[HSE06-D3(BJ)//r2SCAN+rVV10] H-saturated Si(100)-(2×1) dimer surface, one H per dimer atom, reaction Si-H* + Ti(NMe2)4 → Si-Ti(NMe2)3* + HNMe2 (ligand exchange on a hydrogen-ended surface), in-plane supercell area 1.18 nm² (remark: not checked against measurements; a lower path may exist): Ea (relative to the adsorbed state) = 0.58 eV, transition-state energy relative to the separated reactants = -0.19 eV, reverse barrier height with respect to the products in their adsorbed state = 0.34 eV, maximum uphill energy along the full pathway through desorption, from any state to any later one = 0.58 eV
[ωB97M-V//r2SCAN+rVV10] OH-terminated amorphous SiO2 (4.1 OH nm⁻²), reaction AlMe2(OiPr) → AlC4H10O* + CH3* (AlMe2(OiPr) = isopropoxodimethylaluminium), in-plane cell area 1.45 nm² (remark: r2SCAN+rVV10 missed its lab check on barriers; one patch of a glass that a learned potential made; the adsorbed and transition states count from slightly different forms of the surface; the slab has a lower form): activation energy Ea referenced to the adsorbed state = 3.56 eV
[RPBE//r2SCAN+rVV10] otherwise clean Si(001)-2×1, with its top layer of Ge, reaction In(CH3)2* → InCH3* + CH3* (decomposition of an adsorbed fragment; the group's CH3 moves to a surface Ge atom that is three or more bonds from its site, and its In atom bonds to a surface Ge atom that is two bonds from its site) at the two atoms of one dimer (Ge-In(CH3)2 and Ge-CH3), 2.36 nm² cell (remark: r2SCAN+rVV10 missed its lab check on barriers; a state with two lone dangling bonds may have a lower, spin-polarized form): barrier height = 0.21 eV
[ωB97M-V//r2SCAN+rVV10] amorphous Si3N4 with 4.3 NH2 and 4.3 NH per nm², reaction [C2H3O2]* + Mo(NtBu)2(NMe2)2 → NMe2* + [C2H3O2]Mo(NtBu)2(NMe2) (Mo(NtBu)2(NMe2)2 = bis(tert-butylimido)bis(dimethylamido)molybdenum) at a full inhibitor layer of acetic acid (bound by AcOH + NH2* → C2H3O2* + NH3; 4.3 per nm²), 1.16 nm² cell (remark: not checked against measurements; an unconfirmed saddle; crowded by its periodic images; its edge-sharing tetrahedra may be unusually reactive; one patch of a glass that a learned potential made; other bonds change too; the slab has a lower form): activation energy Ea referenced to the adsorbed state = 2.23 eV
[RPBE//r2SCAN+rVV10] (0001)-oriented α-Al2O3 with a hydroxylated surface, 15.3 bridge-bonded OH per nm², reaction O-MoCl4* + H2O → O-MoCl3(OH)* + HCl (co-reactant's ligand exchange; following O-H* + MoCl5 → O-MoCl4* + HCl; the grafted Mo is bonded to one O of the surface), in-plane supercell area 1.37 nm² (remark: r2SCAN+rVV10 missed its lab check on barriers): Ea (relative to the adsorbed state) = 0.64 eV, transition-state energy relative to the separated reactants = 0.35 eV, reverse barrier height with respect to the products in their adsorbed state = 0.29 eV, maximum uphill energy along the full pathway through desorption, from any state to any later one = 0.64 eV
[optB88-vdW//r2SCAN+rVV10] clean W(110), reaction benzaldehyde → C7H5O* + H* (by C-H scission), in-plane cell area 1.13 nm² (remark: r2SCAN+rVV10 missed its lab check on barriers; a lower path may exist): activation energy Ea referenced to the adsorbed state = 0.66 eV, transition-state energy relative to the separated reactants = -3.21 eV
[rev-vdW-DF2//r2SCAN+rVV10] TiN(111) capped with a complete F layer in place of the next N layer, reaction F* + SiMe3(NMe2) → NMe2* + SiMe3F (SiMe3(NMe2) = (dimethylamino)trimethylsilane), in-plane cell area 0.93 nm² (remark: r2SCAN+rVV10 missed its lab check on barriers; a higher saddle may lie on the way; a structure isn't fully relaxed): activation energy Ea referenced to the adsorbed state = 3.07 eV, transition-state energy relative to the separated reactants = 2.65 eV
[r2SCAN+rVV10] OH-terminated amorphous HfO2 (6.7 OH nm⁻²), reaction MoCl5 → MoCl4* + Cl* at a full inhibitor layer of 3-hexyne (bound by hexyne + H* → C6H11*; 2.5 per nm²), in-plane cell area 1.19 nm² (remark: not checked against measurements; an unconfirmed saddle; includes a rearrangement of the surface; one patch of a glass that a learned potential made; the adsorbed precursor is ionized, so this holds only at about one per cell): activation energy Ea referenced to the adsorbed state = 0.94 eV